First-principles data

At the GGA-PBEsol level, MgHfNi (P-62m, #189) shows a volume per atom of 16.5 Å^3/atom.
At the r²SCAN level, Zn substituting for Ag in Ag2CdGeS4 (I-42m) (1 in 8) shows a unit-cell edge length a of 5.665 Å, a c-axis lattice parameter of 11.45 Å, an avg. dopant–NN distance (4 neighbors) of 2.365 Å and a change in cell volume per atom of -0.231 %.
According to HSE, the (101) surface of ZrV2Ga4 (I4/mmm) (8.0 Å film) has a N(E) within ~0.2 eV of E_F of 0.495 states/eV per atom.
According to PET-MAD-S 1.6 (machine-learned potential), Re substituting for Mo (12-fold site) in Mo3Al8 (C2/m) (1 in 9) has a substitution energy of 0.65 eV.
According to DD-r2SCANH, a hydrogen-for-oxygen substitution (site 2 of 3) in ordered Ba0.5Sr0.5Al2O4 (Imm2, #44) (with 6.25% hydrogen) has a computed widest band gap in the vicinity of the Fermi level of 3.841 eV, a computed energy gap between occupied and unoccupied states of 3.299 eV, a total spin magnetic moment of the cell of 1 μ_B and a largest local spin magnetic moment μ_spin of 0.156 μ_B.
At the HSE level, Rh substituting for Co in NbCoB2 (Pnma) (1 in 8) shows a substitution energy of -0.17 eV.
According to HSE, the (010) surface of MgHgS2 (Cm) (7.6 Å film) has a computed VBM–CBM gap of 2.62 eV.
According to rev-vdW-DF2, a two-dimensional structure of PbZnSe2 (P63mc, #186) (N = 2 layers) has an average distance from each atom to its closest neighbor of 2.585 Å, a thickness excluding van der Waals radii of 12.97 Å and a mean interlayer d-spacing of 7.998 Å.
At the GGA-PBEsol level, ordered LaTa0.5Nb0.5O4 (Cm, #8) shows a computed VBM–CBM gap of 3.02 eV.
According to r2SCAN+rVV10, the Heusler MgNi2Sb(110) surface (8.6 Å slab) (remark: doubtful) has a N(E) within ~0.2 eV of E_F of 0.496 states/eV per atom.
At the SOGGA level, Sn substituting for Ge in Sc2Ge (P4/nmm) (1 in 8) shows a substitution energy of 0.41 eV.
According to HSE, an antimony-for-ruthenium substitution in ordered Ba0.5Sr0.5RuO3 (I-42m, #121) (1 of 6 replaced) has a total spin magnetic moment of the cell of 9 μ_B and a largest local spin magnetic moment μ_spin of 1.329 μ_B.
According to vdW-DF2, ordered WMo2Al0.5Ga0.5 (Pmmm, #47) has a computed VBM–CBM gap of 0.00 eV.
At the DFT-LDA level, a two-dimensional structure of C3N2H4I (C2/m, #12) (1L) shows an ionization potential of 5.73 eV.
According to MACE-MPA-0 (machine-learned potential), neutral antisite carbon on the nitrogen sublattice (site 1 of 2) in Zr4Nb2C3N3 (C2/m, #12) (36-atom host supercell, chemical potentials taken from the elemental phases) has a defect formation enthalpy ΔH_f of 1.53 eV.
At the GGA-PBEsol level, the NiB(110) surface (Pnma, #62) (7.8 Å slab) shows a computed VBM–CBM gap of 0.00 eV. In the lab, bulk NiB (Cmcm) shows a band gap of 0 eV (metallic, no gap).
At the GGA-PBEsol level, the Mg3Y3AuCu2(10-10) surface (P-62m, #189) (19.2 Å slab) shows a surface energy of 1.28 J/m².
According to r2SCAN+rVV10, a lead-for-mercury substitution in cinnabar-type HgSe (P3221, #154) (1 of 12 replaced) has a unit-cell edge length a of 4.297 Å, a c-axis lattice parameter of 9.955 Å, an avg. dopant–NN distance (2 neighbors) of 2.971 Å and a change in cell volume per atom of 0.461 %.
At the HSE level, AgCuHgSiS4 (I-4, #82) shows a computed minimum vertical band gap of 1.492 eV.
According to r2SCAN+D3(BJ), a scandium-for-zirconium substitution (site 1 of 2) in ordered Hf0.25Zr0.5Ti0.25Se2 (P3m1, #156) (1 of 8 replaced) has a substitution energy of 0.16 eV.
According to OFR2, neutral antisite silicon on the platinum sublattice (10-fold site) in Ca2Pt6Si3 (P31m, #157) (33-atom simulation cell) has a N(E) within ~0.4 eV of E_F of 0.423 states/eV per atom.
According to r²SCAN, the CaCo4Sn6(001) surface (I-42m, #121) (9.3 Å slab) has an electron work function of 4.67 eV.
According to r²SCAN, the (100) surface of Ti4CO5 (C2/m) (12.2 Å film) has a N(E) within ~0.2 eV of E_F of 0.329 states/eV per atom.
According to DFT-LDA, the ordered Ga0.5Al0.5As(11-20) surface (P-3m1, #164) (11.2 Å slab) has an electron work function of 5.57 eV.